DFT results

| Crystal | System | Method | Remark | Result |
|---|---|---|---|---|
| the reaction RuCl2(CO)3* → RuCl(CO)3* + Cl* on Ru(0001) precovered with 11.8 Si per nm² | 1.02 nm² cell | r²SCAN+rVV10//rev-vdW-DF2 | the same calculation in rev-vdW-DF2 missed its lab check on clean surfaces' barriers; the surface itself rearranges; an adsorbed state may be short-lived; it may split as it lands; the layer has a lower arrangement that the search missed; an earlier saddle may be higher | E_TS − E_IS, with the adsorbed reactant as initial state 0.09 eV |
| a-In–Ga–Zn–O with cation ratio In:Ga:Zn = 2:1:2 | Zn atom (with a share of the trapped electrons; neighbours O at 1.97, 2.03 and 2.11 Å; nearest metal In at 2.71 Å; 2.46 Å from the defect) at an O vacancy holding one H (charge -1; as H on metal; the missing O was bonded to 1 Ga and 3 Zn; nearest metals Zn at 1.7 Å, Ga at 2.1 Å, Zn at 2.5 Å, Zn at 2.8 Å and In at 2.8 Å) | r2SCAN meta-GGA | such values missed their lab check; a learned potential made the glass; it may ionize in a larger cell; metals trap two of the electrons, and in HSE06 such forms are almost never as stable as charge +1 | ⁶⁷Zn quadrupolar coupling constant C_Q 34.0 MHz; quadrupolar asymmetry 0.36 |